Relaxed structures from a DFT study of an In vacancy near the interface of HfO2 on In-terminated InAs(001)

They can include metastable forms and reference structures, such as a clean host or a free molecule. Learned potentials proposed many of the starting structures, and made any amorphous part.

A periodic cell (As40H2Hf42In47O95, charge +2, net moment 1 μB), relaxed in HSE06:
226
Lattice="12.2171 0 0 0 12.2171 0 -0.5656 0.4822 28.2393" pbc="T T T"
In 5.91 3.264 0.213
O 1.493 12.202 0.153
In 11.785 3.109 0.316
In 8.613 6.811 0.413
In 9.281 11.927 0.421
In 2.676 6.583 0.771
As 2.949 11.736 0.979
As 10.624 7.943 1.64
As 4.404 1.532 1.722
As 7.349 4.889 1.744
As 1.179 4.697 1.768
As 4.444 8.119 1.835
As 7.337 10.866 1.768
As 10.466 1.552 1.871
In 2.881 3.165 3.168
In 8.968 9.346 3.221
In 8.904 3.286 3.271
In 11.923 6.285 3.273
In 12.104 0.088 3.448
In 5.909 0.21 3.382
In 5.839 6.383 3.354
In 2.867 9.57 3.405
As 1.28 7.875 4.726
As 1.373 1.75 4.833
As 7.424 1.767 4.843
As 4.296 4.774 4.753
As 10.435 4.774 4.822
As 7.464 7.849 4.811
As 10.425 10.842 4.844
As 4.426 10.953 4.97
In 5.848 3.293 6.338
In 12.01 3.266 6.348
In 2.795 6.323 6.307
In 2.837 0.242 6.436
In 8.932 0.205 6.377
In 8.924 6.3 6.373
In 5.948 9.331 6.409
In 11.988 9.33 6.358
As 10.509 1.705 7.859
As 4.349 1.786 7.919
As 1.278 4.83 7.891
As 7.372 4.801 7.878
As 4.361 7.799 7.854
As 10.474 7.802 7.886
As 1.333 10.838 7.869
As 7.457 10.867 7.94
In 8.97 3.276 9.326
In 5.857 0.189 9.392
In 2.808 3.309 9.441
In 5.854 6.31 9.449
In 2.865 9.319 9.427
In 12.004 12.34 9.384
In 11.986 6.341 9.485
In 8.983 9.294 9.476
As 7.443 1.743 10.795
As 1.261 1.708 10.879
As 10.397 4.815 10.943
As 4.406 10.827 10.943
As 4.291 4.857 11.003
As 7.4 7.793 11.009
As 1.325 7.857 11.023
As 10.628 10.729 10.966
In 8.941 12.299 12.171
In 5.971 3.318 12.311
In 11.91 3.217 12.375
In 2.805 12.373 12.35
In 8.908 6.294 12.596
In 2.773 6.361 12.637
In 5.936 9.348 12.579
In -0.028 9.366 12.749
As 4.474 1.682 13.654
As 10.225 1.698 13.734
As 7.684 10.84 13.9
As 1.228 4.616 14.005
As 7.33 4.695 14.12
As 10.563 7.678 14.159
As 4.292 7.959 14.175
As 1.509 11.065 14.219
In 5.965 12.369 15.124
In 3.069 3.177 15.217
In 11.822 0.425 15.299
In 8.53 2.741 15.494
In 11.513 5.559 15.51
In 5.574 6.083 15.486
In 9.372 9.512 15.624
In 3.237 9.726 15.948
O 11.061 10.805 16.038
O 10.092 4.139 16.122
O 3.917 4.889 16.08
O 5.135 10.831 16.243
O 6.665 1.693 16.445
O 2.709 1.739 16.601
O -0.159 1.966 16.805
H 8.245 9.32 16.91
O 9.396 1.727 17.198
O 1.587 9.275 17.312
O 5.63 6.316 17.645
O 10.929 8.346 17.617
O 11.789 5.367 17.695
O 8.45 6.54 17.66
Hf -0.271 10.104 17.726
Hf 10.712 3.228 17.823
O 4.138 9.054 17.825
Hf 1.457 1.693 18.027
Hf 3.884 5.275 18.088
Hf 5.681 10.364 18.191
Hf 5.842 1.806 18.279
O 0.804 11.941 18.304
O 4.699 3.35 18.351
Hf 10.252 6.718 18.508
O 7.537 11.397 18.532
O 4.913 12.281 18.53
O 2.288 3.913 18.578
O 10.119 10.901 18.623
O 2.314 6.535 18.715
Hf 9.077 0.501 18.796
Hf 7.093 6.814 18.98
O 6.932 8.884 18.98
Hf 2.587 8.681 19.084
O 0.108 3.091 19.212
O 9.743 4.58 19.157
O 7.55 2.024 19.279
Hf 0.782 5.16 19.44
O 2.592 1.283 19.694
O 10.029 2.115 19.655
O 0.479 9.618 19.667
Hf 8.644 9.965 19.722
O 2.916 10.581 19.798
O 9.019 7.766 19.889
O 11.767 6.847 19.978
O 4.355 5.115 20.075
O 7.25 5.092 20.105
O 4.345 7.921 20.231
Hf 3.469 3.215 20.256
Hf 8.476 3.49 20.323
O 5.358 10.447 20.269
Hf 1.232 11.516 20.383
O 5.041 1.883 20.463
Hf 4.243 12.114 20.488
O 11.731 12.527 20.587
O 8.99 11.841 20.753
O 2.14 4.901 21.012
Hf 11.54 2.371 21.108
O 1.836 7.856 21.117
Hf -0.056 8.419 21.241
O 10.218 9.526 21.233
O -0.282 4.535 21.415
Hf 3.449 6.514 21.428
O 6.879 7.326 21.516
Hf 5.606 8.913 21.546
O 7.675 9.765 21.743
O 1.22 2.521 21.867
O 2.632 12.19 21.855
O 5.81 12.328 21.938
O 9.732 3.236 21.996
O 6.964 3.289 22.03
Hf 8.876 7.963 22.021
O 8.866 5.862 22.095
Hf 10.569 11.506 22.065
O 0.401 10.449 22.155
O 3.717 2.89 22.319
Hf 6.887 5.312 22.282
O 4.991 5.628 22.526
Hf 5.511 1.959 22.593
O 10.864 7.422 22.632
O 11.187 1.155 22.72
Hf 10.555 5.076 22.804
O 4.218 8.071 22.833
Hf 1.406 4.469 22.899
Hf 7.165 11.398 23.191
Hf 2.297 1.455 23.261
O 2.726 5.883 23.342
O 5.603 10.103 23.32
O 9.047 12.255 23.475
O 0.068 5.639 23.873
Hf 9.886 1.916 24.03
O 8.688 8.071 24.03
O 10.833 10.585 23.979
O 4.076 1.023 24.126
O 6.694 1.067 24.097
O 11.137 3.487 24.135
O 6.844 5.372 24.339
Hf 0.7 10.555 24.337
O 1.829 3.174 24.359
Hf 4.541 6.142 24.432
O 1.033 12.613 24.463
Hf 4.246 9.254 24.606
O 9.841 5.68 24.688
O 0.413 8.535 24.688
O 2.72 10.555 24.745
Hf 10.656 7.733 24.758
O 8.421 3.026 24.903
O 7.833 10.499 25.008
O 5.774 7.836 25.11
O 3.218 7.617 25.309
O 4.161 4.51 25.401
O 10.71 0.933 25.565
Hf 9.705 11.244 25.625
Hf 11.6 4.715 25.726
Hf 7.503 8.552 25.711
Hf 8.207 4.889 25.826
Hf 7.01 1.835 25.939
Hf 3.906 12.312 25.989
Hf 1.363 7.287 26.077
O 9.947 9.116 26.106
O 1.349 5.238 26.222
O 11.55 6.743 26.249
O 4.957 10.453 26.175
O 0.021 11.002 26.237
Hf 2.606 3.646 26.304
Hf 0.446 0.887 26.414
O 2.451 1.501 26.405
O 8.26 0.541 26.623
O 8.14 6.759 26.612
O 5.3 1.229 26.72
O 0.15 2.949 26.834
O 6.893 3.657 26.946
O 10.014 4.412 27.006
H 2.833 6.699 27.444
O 0.935 8.427 27.69
O 6.997 8.875 27.669
In 11.363 9.547 27.746
O 10.057 11.202 27.686
O 3.371 11.554 27.94
O 3.42 4.14 27.99
In 5.288 10.034 28.232

A periodic cell (As40H2Hf42In47O95, charge +1), relaxed in HSE06:
226
Lattice="12.2171 0 0 0 12.2171 0 -0.5656 0.4822 28.2393" pbc="T T T"
In 5.924 9.541 0.082
In 11.877 3.125 0.311
In 8.651 6.816 0.439
In 9.225 11.918 0.421
In 2.676 6.583 0.826
As 2.663 12.187 0.815
As 7.242 4.898 1.609
As 10.618 7.979 1.649
As 10.426 1.593 1.791
As 7.178 11.089 1.819
As 1.326 4.576 1.857
As 4.491 8.073 1.87
As 1.269 10.579 2.006
In 3.258 2.851 3.126
In 5.468 0.67 3.243
In 8.814 3.236 3.179
In 11.932 6.242 3.245
In 8.899 9.411 3.207
In 5.843 6.348 3.344
In 12.042 0.123 3.367
In 2.913 9.321 3.571
As 1.38 1.734 4.749
As 10.371 4.738 4.741
As 7.358 1.742 4.796
As 4.303 4.748 4.761
As 1.27 7.712 4.848
As 7.448 7.855 4.789
As 10.417 10.866 4.823
As 4.426 11.001 4.877
In 8.904 0.195 6.332
In 12.001 3.238 6.251
In 5.88 3.311 6.333
In 8.925 6.296 6.329
In 11.978 9.315 6.329
In 5.938 9.389 6.346
In 2.795 0.202 6.379
In 2.802 6.224 6.379
As 10.496 1.702 7.814
As 4.37 7.816 7.824
As 4.336 1.761 7.868
As 1.244 4.746 7.903
As 7.39 4.815 7.882
As 10.466 7.789 7.87
As 1.316 10.82 7.862
As 7.453 10.866 7.927
In 8.981 3.27 9.309
In 5.842 0.189 9.361
In 2.809 3.252 9.428
In 5.856 6.327 9.426
In 2.865 9.309 9.407
In 11.985 12.336 9.351
In 11.983 6.319 9.461
In 8.975 9.284 9.455
As 7.441 1.734 10.777
As 1.254 1.674 10.88
As 10.401 4.803 10.944
As 4.408 10.819 10.932
As 4.291 4.844 10.971
As 1.326 7.84 11.006
As 7.403 7.786 11.011
As 10.621 10.721 10.951
In 8.936 12.292 12.16
In 5.969 3.311 12.293
In 2.81 12.356 12.348
In 11.92 3.204 12.368
In 2.78 6.344 12.614
In 8.913 6.284 12.591
In 5.938 9.346 12.57
In -0.027 9.355 12.726
As 4.474 1.679 13.656
As 10.232 1.684 13.73
As 7.686 10.837 13.902
As 1.239 4.605 14.003
As 7.331 4.684 14.115
As 10.572 7.669 14.156
As 4.293 7.948 14.167
As 1.516 11.045 14.216
In 5.965 12.365 15.127
In 3.078 3.176 15.23
In 11.837 0.417 15.294
In 8.548 2.74 15.49
In 11.532 5.555 15.512
In 5.579 6.078 15.483
In 9.387 9.513 15.614
In 3.243 9.707 15.953
O 11.08 10.798 16.044
O 10.113 4.133 16.125
O 3.92 4.894 16.096
O 5.136 10.82 16.244
O 6.674 1.688 16.446
O 2.739 1.746 16.63
O -0.136 1.955 16.808
H 8.283 9.313 16.917
O 9.415 1.726 17.193
O 1.599 9.271 17.321
O 5.642 6.329 17.643
O 10.952 8.338 17.622
O 11.811 5.357 17.705
O 8.468 6.528 17.653
Hf -0.258 10.099 17.734
Hf 10.735 3.22 17.825
O 4.141 9.044 17.84
Hf 1.472 1.677 18.044
Hf 3.895 5.301 18.1
Hf 5.684 10.359 18.194
Hf 5.854 1.808 18.28
O 0.827 11.933 18.322
O 4.732 3.375 18.366
Hf 10.269 6.71 18.506
O 7.544 11.396 18.526
O 4.921 12.282 18.526
O 2.315 3.932 18.601
O 10.13 10.894 18.615
O 2.318 6.547 18.722
Hf 9.089 0.499 18.791
Hf 7.114 6.813 18.975
O 6.942 8.883 18.961
Hf 2.592 8.678 19.103
O 0.136 3.078 19.215
O 9.76 4.576 19.152
O 7.568 2.025 19.269
Hf 0.798 5.155 19.459
O 2.614 1.314 19.713
O 10.046 2.111 19.653
O 0.499 9.604 19.679
Hf 8.651 9.961 19.712
O 2.924 10.588 19.801
O 9.02 7.758 19.875
O 11.771 6.844 19.985
O 7.259 5.088 20.098
O 4.38 5.15 20.092
Hf 3.521 3.229 20.248
Hf 8.488 3.496 20.316
O 4.324 7.939 20.272
O 5.362 10.439 20.27
O 5.076 1.879 20.448
Hf 1.238 11.5 20.415
Hf 4.254 12.116 20.485
O 11.751 12.522 20.591
O 9.004 11.834 20.733
O 2.168 4.905 21.039
Hf 11.558 2.369 21.117
O 1.834 7.833 21.163
O 10.216 9.52 21.223
Hf -0.055 8.406 21.256
O -0.269 4.532 21.396
Hf 3.471 6.515 21.482
O 6.865 7.316 21.501
Hf 5.604 8.917 21.571
O 7.665 9.762 21.738
O 1.205 2.518 21.95
O 2.655 12.193 21.858
O 5.819 12.32 21.929
O 9.738 3.245 21.989
O 6.978 3.29 22.028
Hf 8.874 7.954 22.013
O 8.871 5.854 22.084
Hf 10.56 11.496 22.069
O 0.397 10.439 22.162
O 3.75 2.878 22.301
Hf 6.885 5.311 22.287
Hf 5.534 1.943 22.59
O 4.99 5.592 22.588
O 10.862 7.434 22.64
O 11.14 1.153 22.694
Hf 10.575 5.092 22.795
Hf 1.439 4.464 22.916
O 4.248 8.037 22.886
Hf 7.158 11.389 23.198
Hf 2.354 1.448 23.291
O 5.57 10.114 23.327
O 2.768 5.857 23.418
O 9.038 12.224 23.435
O 0.093 5.624 23.846
Hf 9.817 1.935 23.969
O 8.632 8.054 23.99
O 10.812 10.535 23.997
O 4.118 1.014 24.14
O 6.729 1.075 24.083
O 11.114 3.491 24.139
O 6.835 5.388 24.348
Hf 0.697 10.562 24.333
O 0.964 12.617 24.326
O 2.001 3.233 24.383
Hf 4.575 6.201 24.499
O 9.852 5.727 24.666
O 0.423 8.555 24.691
Hf 4.253 9.284 24.664
O 2.717 10.592 24.747
Hf 10.628 7.836 24.779
O 8.396 3.032 24.878
O 7.762 10.525 25.015
O 5.776 7.857 25.145
O 3.215 7.661 25.342
O 10.622 0.954 25.517
Hf 11.592 4.79 25.705
Hf 7.56 8.565 25.745
Hf 9.658 11.201 25.657
Hf 8.257 4.899 25.799
Hf 6.981 1.82 25.945
O 4.22 4.76 25.863
Hf 1.35 7.345 26.118
O 9.746 9.113 26.058
Hf 3.832 12.288 26.07
O 11.538 6.803 26.222
O 0.031 11.06 26.231
Hf 0.33 0.961 26.252
O 2.365 1.507 26.272
O 1.343 5.305 26.251
O 4.866 10.434 26.294
Hf 2.45 3.605 26.409
O 8.231 0.524 26.616
O 8.106 6.733 26.633
O 5.284 1.187 26.714
O 0.23 3.079 26.723
O 6.907 3.685 26.865
O 10.038 4.416 26.991
H 2.876 6.633 27.514
O 0.975 8.429 27.739
O 7.025 8.891 27.697
O 10.02 11.18 27.69
In 5.202 4.384 27.865
O 3.014 11.693 27.902
In -0.504 9.964 28.14
O 0.581 0.847 28.21
O 3.371 3.597 28.152

A periodic cell (As40H2Hf42In47O95, charge +1), relaxed in HSE06:
226
Lattice="12.2171 0 0 0 12.2171 0 -0.5656 0.4822 28.2393" pbc="T T T"
In 5.942 9.493 0.048
In 11.781 3.011 0.273
In 5.933 2.785 0.439
In 8.659 6.772 0.438
In 9.323 11.883 0.406
In 2.767 6.656 0.778
As 2.711 12.227 0.837
As 10.641 8.013 1.591
As 1.12 4.799 1.675
As 7.353 4.807 1.674
As 7.382 10.875 1.78
As 10.381 1.596 1.865
As 4.552 8.092 1.9
As 1.323 10.595 2.013
In 6.028 0.749 2.717
In 9.013 9.322 3.249
In 12.031 0.104 3.325
In 8.895 3.384 3.313
In 5.958 6.335 3.294
In 11.901 6.406 3.262
In 2.492 3.574 3.496
In 3.017 9.419 3.602
As 4.606 11.226 4.654
As 1.311 1.693 4.834
As 7.413 1.762 4.782
As 4.368 4.824 4.807
As 10.491 4.827 4.832
As 1.347 7.789 4.848
As 7.47 7.861 4.823
As 10.456 10.867 4.851
In 5.954 9.523 6.243
In 2.961 0.212 6.322
In 8.923 0.211 6.333
In 5.892 3.25 6.34
In 12.008 3.277 6.369
In 2.838 6.316 6.431
In 8.952 6.332 6.378
In 12.038 9.35 6.353
As 10.492 1.714 7.85
As 4.434 7.921 7.796
As 1.399 10.886 7.823
As 4.354 1.782 7.909
As 1.297 4.798 7.94
As 7.387 4.82 7.863
As 10.507 7.832 7.891
As 7.47 10.893 7.925
In 8.975 3.297 9.329
In -0.179 12.362 9.344
In 5.877 0.205 9.384
In 5.881 6.376 9.402
In 2.894 9.353 9.405
In 2.834 3.292 9.468
In 12.004 6.357 9.489
In 8.996 9.316 9.462
As 7.453 1.76 10.8
As 1.274 1.704 10.894
As 10.411 4.829 10.946
As 4.428 10.846 10.947
As 10.653 10.755 10.941
As 4.323 4.897 10.971
As 7.422 7.815 11.009
As 1.355 7.881 11.008
In 8.959 12.31 12.168
In 5.98 3.347 12.306
In 11.921 3.225 12.378
In 2.823 12.378 12.364
In 8.919 6.306 12.599
In 2.795 6.375 12.626
In 5.954 9.366 12.584
In -0.015 9.381 12.733
As 4.489 1.702 13.658
As 10.235 1.708 13.739
As 7.708 10.851 13.907
As 1.244 4.628 14.001
As 7.338 4.709 14.128
As 10.585 7.684 14.155
As 4.305 7.971 14.176
As 1.516 11.07 14.224
In 5.977 12.375 15.131
In 3.075 3.184 15.23
In 11.829 0.433 15.308
In 8.534 2.748 15.502
In 11.527 5.559 15.516
In 5.579 6.095 15.5
In 9.4 9.503 15.643
In 3.236 9.728 15.959
O 11.075 10.811 16.045
O 10.1 4.142 16.123
O 3.917 4.903 16.085
O 5.137 10.836 16.243
O 6.667 1.701 16.452
O 2.701 1.744 16.607
O -0.157 1.969 16.812
H 8.24 9.315 16.897
O 9.398 1.733 17.201
O 1.583 9.28 17.317
O 10.922 8.352 17.607
O 11.791 5.37 17.697
O 5.623 6.331 17.652
O 8.442 6.535 17.662
Hf -0.269 10.113 17.744
Hf 10.713 3.232 17.833
O 4.129 9.06 17.832
Hf 1.455 1.695 18.043
Hf 3.875 5.291 18.097
Hf 5.674 10.369 18.2
Hf 5.842 1.814 18.291
O 0.803 11.945 18.32
O 4.702 3.364 18.353
Hf 10.246 6.722 18.505
O 7.532 11.404 18.535
O 4.91 12.29 18.53
O 2.288 3.925 18.582
O 10.113 10.899 18.62
O 2.302 6.545 18.715
Hf 9.077 0.506 18.805
Hf 7.091 6.816 18.993
O 6.928 8.891 18.97
Hf 2.576 8.685 19.1
O 0.11 3.095 19.218
O 9.741 4.587 19.153
O 7.553 2.03 19.284
Hf 0.777 5.163 19.454
O 2.6 1.308 19.702
O 10.031 2.122 19.658
O 0.478 9.611 19.678
Hf 8.634 9.969 19.727
O 2.908 10.591 19.799
O 9.009 7.768 19.876
O 11.754 6.849 19.98
O 4.351 5.134 20.079
O 7.235 5.088 20.104
O 4.32 7.935 20.247
Hf 3.482 3.224 20.259
Hf 8.469 3.507 20.327
O 5.347 10.447 20.272
Hf 1.227 11.509 20.419
O 5.049 1.89 20.46
Hf 4.238 12.124 20.492
O 11.736 12.525 20.601
O 8.995 11.841 20.746
O 2.137 4.9 21.017
Hf 11.535 2.378 21.124
O 1.821 7.847 21.133
O 10.207 9.522 21.235
Hf -0.071 8.412 21.26
O -0.295 4.536 21.426
Hf 3.443 6.515 21.453
O 6.86 7.319 21.502
Hf 5.589 8.913 21.561
O 7.655 9.764 21.737
O 1.203 2.514 21.905
O 2.642 12.2 21.858
O 5.801 12.332 21.934
O 9.71 3.247 21.997
O 6.958 3.293 22.045
Hf 8.865 7.952 22.015
O 8.857 5.852 22.076
Hf 10.561 11.5 22.081
O 0.394 10.433 22.16
O 3.724 2.897 22.316
Hf 6.879 5.309 22.322
O 4.981 5.62 22.547
Hf 5.509 1.952 22.612
O 10.85 7.426 22.649
O 11.114 1.164 22.7
Hf 10.536 5.079 22.831
Hf 1.401 4.468 22.908
O 4.214 8.061 22.856
Hf 7.137 11.388 23.195
Hf 2.328 1.468 23.296
O 5.559 10.112 23.319
O 2.719 5.884 23.354
O 9.025 12.204 23.457
O 0.061 5.617 23.881
Hf 9.799 1.919 23.999
O 8.619 8.028 23.988
O 10.836 10.571 24.013
O 4.104 1.035 24.149
O 6.705 1.058 24.099
O 11.071 3.479 24.155
Hf 0.715 10.554 24.347
O 0.954 12.609 24.315
O 1.846 3.2 24.374
O 6.815 5.354 24.368
Hf 4.537 6.168 24.46
Hf 4.25 9.263 24.649
O 9.812 5.693 24.702
O 0.396 8.54 24.702
O 2.736 10.601 24.746
Hf 10.609 7.779 24.798
O 8.359 3.008 24.913
O 7.739 10.501 25.01
O 5.762 7.851 25.133
O 3.192 7.643 25.316
O 10.628 0.924 25.519
O 4.12 4.599 25.514
Hf 9.634 11.177 25.626
Hf 11.569 4.756 25.727
Hf 7.546 8.529 25.732
Hf 8.173 4.837 25.891
Hf 6.973 1.79 25.973
O 9.741 9.102 26.036
Hf 1.339 7.307 26.099
Hf 3.824 12.286 26.069
Hf 0.359 0.989 26.247
O 2.391 1.524 26.254
O 1.336 5.265 26.281
O 11.529 6.773 26.256
O 4.861 10.426 26.296
O 0.152 11.073 26.256
Hf 2.596 3.656 26.356
O 8.23 0.487 26.63
O 8.114 6.715 26.634
O 0.113 3.042 26.746
O 5.271 1.179 26.794
O 6.903 3.566 27.015
O 9.982 4.405 27.016
H 2.893 6.617 27.479
O 10.103 11.177 27.649
O 1.016 8.44 27.709
O 7.031 8.84 27.692
O 3.047 11.721 27.927
O 3.467 3.632 28.1
In -0.399 10.013 28.103
O 0.641 0.886 28.224

A periodic cell (As40H2Hf42In47O95, net moment 1 μB), relaxed in HSE06:
226
Lattice="12.2171 0 0 0 12.2171 0 -0.5656 0.4822 28.2393" pbc="T T T"
In 5.948 9.503 0.072
In 11.83 3.083 0.309
In 5.957 2.839 0.45
In 8.664 6.779 0.447
In 9.285 11.904 0.43
In 2.733 6.597 0.801
As 2.698 12.206 0.825
As 10.653 7.984 1.621
As 7.362 4.83 1.702
As 1.24 4.673 1.787
As 7.303 10.963 1.812
As 10.416 1.601 1.85
As 4.546 8.051 1.886
As 1.315 10.591 2.02
In 5.826 0.861 2.79
In 2.998 3.105 3.187
In 8.982 9.355 3.223
In 8.905 3.346 3.297
In 5.943 6.323 3.347
In 11.959 6.326 3.261
In 12.059 0.127 3.361
In 3.024 9.394 3.582
As 4.578 11.2 4.685
As 1.356 1.732 4.803
As 7.397 1.767 4.785
As 4.341 4.799 4.796
As 10.481 4.811 4.827
As 1.344 7.781 4.843
As 7.477 7.879 4.821
As 10.449 10.871 4.836
In 2.907 0.213 6.309
In 8.919 0.216 6.321
In 5.897 3.299 6.324
In 12.04 3.27 6.323
In 12.032 9.35 6.335
In 5.944 9.51 6.255
In 2.841 6.289 6.399
In 8.955 6.335 6.364
As 10.504 1.719 7.83
As 4.422 7.902 7.798
As 1.387 10.872 7.834
As 4.36 1.779 7.879
As 1.298 4.792 7.932
As 7.403 4.828 7.875
As 10.51 7.83 7.887
As 7.472 10.893 7.922
In 8.99 3.292 9.316
In 12.028 12.362 9.333
In 5.872 0.212 9.364
In 2.844 3.279 9.442
In 5.882 6.374 9.398
In 2.896 9.346 9.399
In 12.011 6.35 9.476
In 8.997 9.316 9.452
As 7.456 1.76 10.79
As 1.277 1.702 10.884
As 10.417 4.827 10.945
As 4.431 10.847 10.94
As 10.652 10.754 10.943
As 4.323 4.888 10.966
As 7.425 7.815 11.008
As 1.356 7.876 11.008
In 8.958 12.313 12.159
In 5.982 3.343 12.298
In 11.929 3.223 12.37
In 2.824 12.377 12.354
In 8.923 6.303 12.591
In 2.799 6.368 12.616
In 5.954 9.366 12.574
In -0.013 9.379 12.724
As 4.488 1.703 13.656
As 10.239 1.707 13.735
As 7.703 10.858 13.902
As 1.244 4.629 14.002
As 7.338 4.708 14.125
As 10.585 7.685 14.153
As 4.307 7.968 14.174
As 1.521 11.068 14.22
In 5.972 12.377 15.131
In 3.075 3.185 15.227
In 11.835 0.43 15.301
In 8.537 2.749 15.494
In 11.526 5.564 15.514
In 5.581 6.093 15.498
In 9.392 9.516 15.622
In 3.238 9.725 15.955
O 11.076 10.81 16.041
O 10.102 4.143 16.121
O 3.92 4.901 16.087
O 5.137 10.836 16.245
O 6.665 1.7 16.454
O 2.702 1.746 16.607
O -0.157 1.966 16.811
H 8.255 9.31 16.896
O 9.397 1.736 17.197
O 1.585 9.278 17.317
O 10.931 8.346 17.611
O 11.792 5.37 17.698
O 5.625 6.331 17.654
O 8.443 6.535 17.665
Hf -0.27 10.109 17.739
Hf 10.714 3.232 17.83
O 4.13 9.058 17.831
Hf 1.455 1.691 18.042
Hf 3.876 5.29 18.098
Hf 5.673 10.369 18.202
Hf 5.841 1.813 18.293
O 0.805 11.942 18.319
O 4.704 3.363 18.354
Hf 10.248 6.721 18.508
O 7.531 11.405 18.528
O 4.909 12.289 18.532
O 2.289 3.926 18.582
O 10.113 10.896 18.611
O 2.304 6.546 18.713
Hf 9.078 0.504 18.799
Hf 7.092 6.817 18.996
O 6.93 8.893 18.967
Hf 2.578 8.684 19.1
O 0.112 3.092 19.214
O 9.743 4.585 19.152
O 7.554 2.029 19.282
Hf 0.777 5.162 19.454
O 2.605 1.31 19.698
O 10.032 2.12 19.653
O 0.478 9.61 19.676
Hf 8.636 9.969 19.725
O 2.909 10.591 19.796
O 9.01 7.77 19.877
O 11.755 6.848 19.983
O 4.353 5.134 20.079
O 7.238 5.089 20.102
O 4.324 7.938 20.248
Hf 3.481 3.224 20.26
Hf 8.469 3.507 20.326
O 5.347 10.447 20.274
Hf 1.225 11.503 20.42
O 5.05 1.889 20.461
Hf 4.238 12.123 20.495
O 11.739 12.526 20.596
O 9 11.841 20.731
O 2.139 4.903 21.014
Hf 11.538 2.377 21.122
O 1.824 7.85 21.13
O 10.208 9.525 21.23
Hf -0.069 8.414 21.264
O -0.294 4.533 21.418
Hf 3.448 6.517 21.453
O 6.862 7.321 21.504
Hf 5.592 8.915 21.568
O 7.657 9.768 21.739
O 1.209 2.515 21.895
O 2.638 12.198 21.854
O 5.798 12.33 21.939
O 9.711 3.246 21.992
O 6.957 3.294 22.045
Hf 8.867 7.957 22.021
O 8.862 5.856 22.073
Hf 10.557 11.503 22.08
O 0.391 10.432 22.161
O 3.724 2.9 22.315
Hf 6.885 5.309 22.329
O 4.986 5.621 22.545
Hf 5.507 1.951 22.616
O 10.853 7.432 22.65
O 11.124 1.166 22.699
Hf 10.54 5.08 22.829
Hf 1.406 4.468 22.905
O 4.218 8.059 22.858
Hf 7.136 11.393 23.214
Hf 2.322 1.465 23.297
O 2.723 5.884 23.348
O 5.559 10.11 23.327
O 9.018 12.223 23.424
O 0.065 5.615 23.871
Hf 9.795 1.92 23.992
O 8.62 8.035 23.991
O 10.822 10.579 24.006
O 4.098 1.029 24.137
O 6.703 1.062 24.102
O 11.072 3.479 24.148
O 0.956 12.606 24.325
O 1.844 3.197 24.368
O 6.821 5.362 24.366
Hf 0.695 10.554 24.362
Hf 4.54 6.169 24.46
O 9.819 5.697 24.695
O 0.394 8.541 24.709
Hf 4.248 9.262 24.661
Hf 10.611 7.78 24.803
O 2.724 10.593 24.757
O 8.364 3.015 24.902
O 7.755 10.511 25.016
O 5.765 7.852 25.138
O 3.191 7.64 25.315
O 10.622 0.929 25.515
O 4.122 4.593 25.498
Hf 11.577 4.752 25.725
Hf 7.547 8.537 25.743
Hf 9.652 11.185 25.663
Hf 8.189 4.843 25.895
Hf 6.974 1.8 25.978
O 9.749 9.102 26.044
Hf 1.341 7.31 26.12
Hf 3.819 12.276 26.068
Hf 0.352 1.002 26.253
O 2.39 1.525 26.256
O 1.342 5.265 26.269
O 11.534 6.767 26.254
O 4.865 10.42 26.298
O 0.084 11.069 26.253
Hf 2.599 3.655 26.357
O 8.235 0.498 26.632
O 8.117 6.722 26.634
O 0.121 3.045 26.743
O 5.272 1.168 26.769
O 6.914 3.584 26.996
O 9.993 4.412 27.014
H 2.874 6.636 27.477
O 0.999 8.431 27.728
O 7.042 8.856 27.698
O 10.066 11.173 27.684
O 3.026 11.699 27.904
O 3.48 3.656 28.089
In -0.437 9.99 28.135
O 0.627 0.867 28.216
